Calculated properties

Formula, Symmetry, Case, Functional, Remark, Workfunction [eV]
Pd2AgSn2, P3m1, "(11-20) surface, 8.9 Å film", GGA-PBE, -, 4.51
TiSi (titanium monosilicide), #65, "(010) face, 12.4 Å slab", GGA-PBE, -, 3.32
δ′-dititanium nitride(001), -, 6.7 Å slab, BLYP, -, 3.23
Ge2SSe, -, "Al_Ge (next to 2 S and 1 Se) in a sheet, 6.25% Al substitution", GGA-PBEsol, doubtful, 4.05